First-principles data

crystal; symmetry; case; functional; remark; result
In2Al2NAs3; R3m; -; PBEsol; -; density of states within about 0.2 eV of the Fermi energy 0.093 states/eV per atom
WC-type molybdenum monophosphide; -; -; PBE; -; "density of states within about 0.2 eV of the Fermi energy 0.406 states/eV per atom; mean magnitude of the group velocity on the Fermi surface 6.007 10⁵ m/s"
rock-salt LaS; Fm-3m; -; LDA; -; "density of states within about 0.2 eV of the Fermi energy 0.558 states/eV per atom; mean magnitude of the group velocity on the Fermi surface 7.082 10⁵ m/s"
Co3PtGeSi3; No. 146; -2.4% (0001) biaxial strain; PBE; -; "density of states within about 0.2 eV of the Fermi energy 0.443 states/eV per atom; average in-plane stress (σxx + σyy)/2 (tensile > 0) -7.792 GPa"
ordered Hf0.8Ti0.2N; No. 139; -; LDA; -; density of states within about 0.2 eV of the Fermi energy 0.345 states/eV per atom
HfWSiPd; No. 47; -; LDA; -; "density of states within about 0.2 eV of the Fermi energy 0.552 states/eV per atom; mean magnitude of the group velocity on the Fermi surface 3.296 10⁵ m/s"
NiTa2; Fm-3m; +1.6% uniaxial strain along [001]; WC; -; density of states within about 0.2 eV of the Fermi energy 1.222 states/eV per atom
MoReS4; -; 2D form, +4% equibiaxial in-plane strain; LDA (VWN); -; density of states within about 0.2 eV of the Fermi energy 0.440 states/eV per atom
γ-TiAl; P4/mmm; at 9 GPa; PBEsol; -; "density of states within about 0.2 eV of the Fermi energy 0.871 states/eV per atom; mean magnitude of the group velocity on the Fermi surface 3.806 10⁵ m/s"
fcc barium metal; -; -; revTPSS; -; "density of states within about 0.2 eV of the Fermi energy 1.702 states/eV per atom; mean magnitude of the group velocity on the Fermi surface 2.465 10⁵ m/s; Drude ħω_p (rms average over x, y and z) 2.568 eV; ρ0λ averaged over transport directions 23.78 10⁻¹⁶ Ω m²"
Al2PSb; P4/mmm; -; LDA; -; "density of states within about 0.2 eV of the Fermi energy 0.471 states/eV per atom; mean magnitude of the group velocity on the Fermi surface 6.268 10⁵ m/s"
Ga2AsCl; No. 31; +1.12% [001]/[010] shear strain; PBEsol; -; "density of states within about 0.2 eV of the Fermi energy 0.056 states/eV per atom; ΔE vs. the undeformed cell 0.238 meV per atom; shear component of the stress tensor 0.325 GPa"
InSnTe2; No. 123; -1% (001) biaxial strain; r2SCAN; doubtful; density of states within about 0.2 eV of the Fermi energy 0.375 states/eV per atom
Zr2NbWC4; C2/m; +2.4% uniaxial strain along [100]; PBEsol; -; "density of states within about 0.2 eV of the Fermi energy 0.305 states/eV per atom; ΔE vs. the undeformed cell 8.811 meV per atom; uniaxial stress σ (positive in tension) 10.42 GPa"
NbWO4; No. 65; [001] axis strained uniaxially by +2.25%; LDA; -; density of states within about 0.2 eV of the Fermi energy 0.516 states/eV per atom
RuIrGeSi; No. 99; -; PBEsol; -; "density of states within about 0.2 eV of the Fermi energy 0.496 states/eV per atom; mean magnitude of the group velocity on the Fermi surface 4.751 10⁵ m/s"
ZrVC2; R-3m; -; PBE; -; "density of states within about 0.2 eV of the Fermi energy 0.461 states/eV per atom; mean magnitude of the group velocity on the Fermi surface 3.887 10⁵ m/s"
TaTeSe; -; sheet; r2SCAN; -; density of states within about 0.2 eV of the Fermi energy 0.837 states/eV per atom
SnZrSe2Te2; -; 2D form, +2.4% equibiaxial in-plane strain; PBEsol; doubtful; density of states within about 0.2 eV of the Fermi energy 0.253 states/eV per atom
Si3C; No. 160; uniaxially strained by -4.5% along [1-100], zero transverse strain; LDA; -; "density of states within about 0.2 eV of the Fermi energy 0.222 states/eV per atom; mean magnitude of the group velocity on the Fermi surface 8.638 10⁵ m/s; ΔE vs. the undeformed cell 15.45 meV per atom; uniaxial stress σ (positive in tension) -8.693 GPa"
ordered TiS1.5Se0.5; -; 2D form; PBEsol; -; density of states within about 0.2 eV of the Fermi energy 0.239 states/eV per atom
PdPtNi2; No. 99; -; rSCAN; -; "density of states within about 0.2 eV of the Fermi energy 0.956 states/eV per atom; mean magnitude of the group velocity on the Fermi surface 3.493 10⁵ m/s; spin polarisation near the Fermi level -61.29 %; largest atomic spin magnetic moment 0.865 μB"
NbSn2S6; No. 164; -; r2SCAN+rVV10; -; density of states within about 0.2 eV of the Fermi energy 0.264 states/eV per atom
CaF2-type cobalt disilicide; -; -; WC; -; "density of states within about 0.2 eV of the Fermi energy 0.340 states/eV per atom; mean magnitude of the group velocity on the Fermi surface 7.537 10⁵ m/s"